Electron carriers in hexagonal gallium(III) sulfide was studied in HSE06 + spin-orbit coupling, where its Seebeck coefficient at 600 K and a carrier concentration of 1e+18 cm⁻³ equals -424 μV/K, its Seebeck coefficient at 600 K and a carrier concentration of 1e+19 cm⁻³ equals -233 μV/K and its Seebeck coefficient at 600 K and a carrier concentration of 1e+20 cm⁻³ equals -91 μV/K.

Within r²SCAN+U, BaFe2(PO4)2 (P1) is found to have a F_vib including zero-point energy at 600 K of -27 meV atom⁻¹.

a WSi2/InGaAs2(001) Schottky contact was studied in r²SCAN, where its energy per unit interface area equals 1.88 J m-2.

Ti3MnCo2 (P4/mmm) was studied in r²SCAN + spin-orbit coupling, where its orbital moment μL of Co for spins parallel to the a axis equals 0.040 Bohr magnetons.

MnTiSnO6 (P4_2nm, #102) was studied in r²SCAN + spin-orbit coupling, where its orbital moment μL of Mn for spins parallel to the c axis equals -0.015 Bohr magnetons and its orbital moment μL of Mn for spins parallel to the a axis equals -0.016 Bohr magnetons.

Within HSE06 + spin-orbit coupling, positive charge carriers (holes) in GeAsSe (C2/m, #12) is found to have a Seebeck coefficient at room temperature and a carrier concentration of 1e+18 cm⁻³ of 507 μV/K, a Seebeck coefficient at room temperature and a carrier concentration of 1e+19 cm⁻³ of 310 μV/K, a Seebeck coefficient at room temperature and a carrier concentration of 1e+20 cm⁻³ of 132 μV/K and a Seebeck coefficient at room temperature and a carrier concentration of 1e+21 cm⁻³ of 39 μV/K.

Within r²SCAN+U, KNiP3O9 (R3, #146) is found to have a single-axis rms displacement u_rms (K, 298 K) of 0.135 Å, a single-axis rms displacement u_rms (Ni, 298 K) of 0.077 Å, a single-axis rms displacement u_rms (P, 298 K) of 0.080 Å and a single-axis rms displacement u_rms (O, 298 K) of 0.101 Å.

Within HSE06, Rb2NaCdF6 (Fm-3m, #225) is found to have a highest Cd on-site moment magnitude within atom-centered spheres of 0.22 Bohr magnetons and a highest F on-site moment magnitude within atom-centered spheres of 0.14 Bohr magnetons.

Within r²SCAN, Ir-193 Moessbauer spectrometry of IrPt3Si4 (Pm, #6) is found to have a ΔEQ(Ir) of -1.16 mm/s, an Ir-site Vzz of -7.47 ×10²¹ V/m² and an electric field gradient asymmetry η at the iridium nucleus of 0.24.

Within r²SCAN, TiVCrMn (P4mm) is found to have a stiffness constant D in the magnon dispersion E = Dq² of 1960 meV Å² and an exchange constant A of 28 pJ/m.

Y4ScMg (P4/mmm, #123) was studied in r²SCAN, where its MFA critical temperature Tc equals 586 K and its Weiss constant θ equals 99 K.

Mg14ZrAl (Amm2, #38) was studied in r²SCAN, where its mean Bader effective charge QB of Mg equals 0.47 e.

Within HSE06 + spin-orbit coupling, electrons in WMoSe3S (P-6m2) is found to have a peak relaxation-time-normalized power factor at room temperature of 4.2 ×10¹⁰ W/(m K² s), a peak relaxation-time-normalized power factor at 600 K of 12 ×10¹⁰ W/(m K² s) and a peak relaxation-time-normalized power factor at 900 K of 25 ×10¹⁰ W/(m K² s).

Within r²SCAN, SrIr3Zn2 (P6/mmm) is found to have an Ir-site Vzz of -23.5 ×10²¹ V/m² and an electric field gradient asymmetry η at the iridium nucleus of 0.26.

the SrO(100)/Bi2O2Te(112) interface was studied in r²SCAN+rVV10 with HSE06 band edges, where its CBO (SrO relative to Bi2O2Te) equals 2.84 eV.

Within r²SCAN, BaCa2LaIr (P4/mmm, #123) is found to have a La-site Vzz of -9.80 ×10²¹ V/m², a modulus of the lanthanum nuclear quadrupole coupling e²Qq/h of 48.8 MHz and a highest La NQR frequency of 10.5 MHz.